Computed values

compound & case & theory & remark & initial-state gallium 1s core-electron binding energy minus its mean value in the film without defects [eV] & initial-state Ga 1s core-level binding energy shift relative to the same atom in the defect-free structure [eV] \\
\hline
low-density a-InGaZnO4 (ρ = 4.75 g/cm³) & Ga atom (bonded to 4 O; 3.97 Å from the defect) at an O vacancy holding two H (charge 0; as two H on metals; the missing O was bonded to 2 In and 1 Ga; nearest metals Ga at 1.7 Å, In at 2.0 Å, In at 2.4 Å, Ga at 3.3 Å and Zn at 3.8 Å) & DFT-r2SCAN & not checked against measurements; a learned potential made the glass; with the core hole its sign may differ & -0.06 & -0.40 \\